Computed values

| Compound | Space group | System | Functional | Remark | Result |
|---|---|---|---|---|---|
| Rh | Fm-3m | Mg on Rh's site | RPBE + defect scattering theory | - | specific residual resistivity (dilute limit) 3.11 μΩ cm per at.% |
| the reaction Al(N(CH3)2)2* → Al(N(CH3)2)* + N(CH3)2* on Al/Rh-terminated RhAl(110) | - | - | rev-vdW-DF2 | this method missed its lab check | transition-state energy relative to the adsorbed reactant 0.77 eV |
| decomposition of adsorbed Ti(HI)NI2 to adsorbed TiNI2 and adsorbed HI on N/Ti-terminated TiN(100) | - | - | optB88-vdW//rev-vdW-DF2 | this method puts whole depositions too far uphill; a bond is so stretched that an adsorbate may be little more than its pieces | Δ_rE for separately adsorbed species 0.09 eV |
| BI2* → BI* + I* on Cu(111) | - | - | rev-vdW-DF2 | this method missed its lab check; no saddle, as the path falls straight to the products | barrier along the proposed path, relative to the adsorbed reactant 0.02 eV |
| Langmuir–Hinshelwood step TaBr* + H* → Ta* + HBr* on Si-terminated TaSi2(10-12) | - | - | RPBE//rev-vdW-DF2 | the saddle is mainly another motion than the bond's breaking; the top lies below the separated reactants or products | activation barrier with respect to the separately adsorbed reactants 2.64 eV |
| gaseous SnCl3(OAc)⁻ | - | doublet, anion of: (acetato)trichlorotin | ωB97X-D3(BJ) | - | Cl-Sn-O bond angle (min.) 85 deg; maximum bond angle θ(Cl-Sn-O) 147 deg; O–Sn–O valence angle 54 deg |
| an isolated pair of neutral Ne and Ru atoms | - | lowest electronic state found, relative to the separate atoms | scalar-relativistic r²SCAN | not checked against measurements | potential energy of interaction with the atoms 0.5 Å apart 878.0 eV; potential energy of interaction with the atoms 0.6 Å apart 477.1 eV; potential energy of interaction with the atoms 0.7 Å apart 273.7 eV; potential energy of interaction with the atoms 0.8 Å apart 167.5 eV; potential energy of interaction with the atoms 0.9 Å apart 106.7 eV; potential energy of interaction with the atoms 1 Å apart 68.98 eV |
| single Pt adatom on the Si-terminated I4/mmm Pt2Si(001) surface | - | non-reconstructed surface, lowest-γ termination | r²SCAN + transition-state theory with r²SCAN vibrations | this method missed its lab check on pure metals' adatoms; this ideal face wouldn't be stable in equilibrium | log10 of the defect diffusivity in cm²/s at 300 °C -6.5; log₁₀ δD (surface mass transport, cm³/s, 100 °C, stoichiometric) -23.8; log₁₀ δD (surface mass transport, cm³/s, 300 °C, stoichiometric) -18.9; log₁₀ δD (surface mass transport, cm³/s, 400 °C, stoichiometric) -17.6 |